First-principles data

compound  space group  system  method  remark  formation energy E_f [eV]
ordered GeS0.5Se0.5  -  neutral Ge vacancy (next to 2 S and 1 Se) in a sheet, relative to the pure elements, supercell of 36 atoms  PET-OMat-S (machine-learned potential)  doubtful: it relaxed to a cell whose proportions differ from the given one's by over 8%  0.86
monoclinic TaWAs4 (tantalum tungsten arsenide)  Cm, No. 8  neutral As vacancy (next to 3 As, 2 Ta and 3 W), relative to the pure elements, supercell of 36 atoms  MACE-MPA-0 (machine-learned potential)  -  2.09
Ga3AlN2As2  P3m1  neutral As vacancy (next to 3 Al and 1 Ga), 32-atom cell, from the pure elements  DFT-PBE  -  1.68
trigonal In3GaAl2N6 (indium gallium aluminum nitride)  P3m1, No. 156  neutral N vacancy (site 2 of 6), relative to the pure elements, supercell of 36 atoms  DFT-PBEsol  -  3.60
MoSi2-type FeAl2  I4/mmm, No. 139  neutral O interstitial defect, relative to the pure elements, supercell of 27 atoms  DFT-PBE  doubtful: it includes the strain energy of another functional's geometry  -0.58
monoclinic Be3ZnO3Se  Pm, No. 6  neutral Zn vacancy, relative to the pure elements, supercell of 32 atoms  PET-MAD-S 1.6 (machine-learned potential)  -  0.93
hexagonal intermetallic LiRh  P-6m2, No. 187  neutral Li self-interstitial, Li-rich limit, 36-atom supercell  DFT-PBEsol  -  1.18
monoclinic ordered MoS0.75Se0.75Te0.5  Pm, No. 6  neutral Te vacancy (site 2 of 2), relative to the pure elements, supercell of 24 atoms  PET-MAD-S 1.6+D3(BJ) (machine-learned potential)  -  1.99
monoclinic ordered Sn0.4Si0.6C  Cm, No. 8  neutral Sn vacancy (site 1 of 2), relative to the pure elements, supercell of 30 atoms  DFT-PBE  -  4.92
In2GaAlN4  I-4  neutral In-on-Ga antisite, 32-atom cell, from the pure elements  PBE+D3(BJ)  doubtful: it includes the strain energy of another functional's geometry  1.43
rhombohedral Y2GeI2  R-3m, No. 166  neutral I self-interstitial, relative to the pure elements, supercell of 35 atoms  PBE+D3(BJ)  doubtful  1.55
SnGeSi14  P-42m  neutral Si vacancy (site 5 of 5), 32-atom cell, from the pure elements  DFT-PBEsol  -  3.52
trigonal WMo2S4Se2  P3m1, No. 156  neutral Mo vacancy (next to 6 S), relative to the pure elements, supercell of 36 atoms  DFT (LDA)  doubtful: it includes the strain energy of another functional's geometry  7.00
monoclinic Hf3Nb2C5 (hafnium niobium carbide)  C2/m, No. 12  neutral C vacancy (site 2 of 3), relative to the pure elements, supercell of 30 atoms  DFT-PBEsol  doubtful: it relaxed to a cell whose proportions differ from the given one's by over 8%  0.99
ordered Al0.625Ga0.375Te0.5Se0.5  -  neutral Al antisite on the Ga site (next to 1 Al and 3 Se) in a sheet, relative to the pure elements, supercell of 32 atoms  MACE-MPA-0 (machine-learned potential)  -  -0.10
tetragonal intermetallic Ir2Pd  I4/mmm, No. 139  neutral Ir antisite on the Pd site, Pd-rich limit, 27-atom supercell  DFT-PBE  -  -0.21
TaW2Si6  C2/m  neutral Si vacancy (next to 5 Si and 5 W), 27-atom cell, from the pure elements  DFT-PBEsol  -  3.07
face-centered cubic Pt  -  neutral H interstitial defect, relative to the pure elements, supercell of 27 atoms  PET-MAD-S 1.6 (machine-learned potential)  -  0.54
trigonal SnSi2Ge3  P3m1, No. 156  neutral Sn vacancy, relative to the pure elements, supercell of 24 atoms  DFT-PBEsol  -  1.81
rhombohedral ordered Zn0.5Cd0.5Ga0.5Al1.5O4  R3m, No. 160  neutral Cd antisite on the Al site, relative to the pure elements, supercell of 28 atoms  DFT-PBEsol  doubtful  7.27
CuAu-I ordered In0.5Ga0.5As  P-4m2, No. 115  neutral Ga self-interstitial, relative to the pure elements, supercell of 32 atoms  PBE+D3(BJ)  doubtful: it includes the strain energy of another functional's geometry  2.21
hexagonal NbWTe4 (niobium tungsten telluride)  P-6m2, No. 187  neutral Te vacancy (next to 3 Nb), relative to the pure elements, supercell of 24 atoms  DFT (LDA)  doubtful: it includes the strain energy of another functional's geometry  2.21
hexagonal ordered In0.5Ga0.5Te  P-6m2, No. 187  neutral Ga antisite on the Te site (next to 3 In), relative to the pure elements, supercell of 32 atoms  PET-OMat-S+D3(BJ) (machine-learned potential)  -  2.12
BaCd2Sb2  P-3m1  neutral H interstitial, 30-atom cell, from the pure elements  SevenNet-l3i5 (machine-learned potential)  -  0.19
orthorhombic RuB2  -  neutral Ru vacancy, B-rich limit, 24-atom supercell  DFT-r2SCAN  -  3.34
GeSi5N8  I-4  neutral Ge-on-Si antisite (site 1 of 2), 28-atom cell, from the pure elements  WC  doubtful: it includes the strain energy of another functional's geometry  2.63
tetragonal MgPbO2 (magnesium lead oxide)  P4mm, No. 99  neutral Mg vacancy (site 3 of 3), relative to the pure elements, supercell of 24 atoms  TPSS  doubtful: it includes the strain energy of another functional's geometry  7.05
monoclinic ordered Ta0.25Nb0.75As0.25P0.75  Cm, No. 8  neutral P vacancy (site 3 of 3), relative to the pure elements, supercell of 24 atoms  DFT-PBE  -  4.30
tetragonal ordered In0.5Ga0.5BN2  I-4, No. 82  neutral In antisite on the B site (site 2 of 2), relative to the pure elements, supercell of 32 atoms  DFT-PBE  doubtful: it includes the strain energy of another functional's geometry  6.24
Cd3Hg2S3Se2  R3m  neutral Se vacancy (next to 4 Cd), 40-atom cell, from the pure elements  DFT-r2SCAN  -  2.95
anticotunnite Rb2S  -  neutral H interstitial defect, S-rich limit, 24-atom supercell  PET-OMat-S+D3(BJ) (machine-learned potential)  -  1.20
AlB2N3  Cm  neutral N vacancy (next to 2 B), 30-atom cell, from the pure elements  rSCAN  doubtful: it includes the strain energy of another functional's geometry  5.85